DFT results

formula	symmetry	functional	magnetic moment per atom [μB per atom]
PbUO4	R-3m	r2SCAN meta-GGA	0.00